Formula, Symmetry, Case, Method, Remark, Principal component of A(¹⁴N) with the smallest absolute value [MHz], ¹⁴N A-tensor eigenvalue of intermediate magnitude [MHz], Largest-magnitude principal component of the nitrogen-14 hyperfine interaction [MHz], Part of the ¹⁴N hyperfine constant a_iso due to core-electron spin polarization [MHz]
quartz (SiO₂), "P3₂21, #154", "N–Zr complex (NO–ZrSi), charge +2, spin 1/2, about C1 symmetry, nucleus: N with 1 O at 1.32 Å, 1 Si at 1.79 Å and 1 Zr at 2.17 Å, part of the defect and with the most spin", HSE06 hybrid DFT, -, -0.97, -2.68, 93.4, -31.3
AlN, -, "Ge–vacancy complex (GeAl–VN), charge +1, spin 1/2, about Cs symmetry, nucleus: N with 3 Al at 1.90 to 1.92 Å and 1 Ge at 1.93 Å, 1.93 Å from the atom with the most spin, mean of 2 alike", HSE06 hybrid DFT, -, 11.9, 11.9, 19.5, -2.21
β-Si₃N₄, -, "Os substituting for Si (OsSi), charge +2, spin 1, about Cs symmetry, nucleus: N with 2 Si at 1.80 Å and 1 Os at 1.89 Å, 1.89 Å from the atom with the most spin", HSE06 hybrid DFT, the ground state is unsure, -1.93, -4.21, 14.8, -6.60
GaN, -, "B–Mg complex (BGa–MgGa), charge 0, spin 1/2, about C1 symmetry, nucleus: N with 3 Ga at 1.93 to 1.94 Å, with the most spin", HSE06 hybrid DFT, -, -6.06, -6.13, 108, -38.6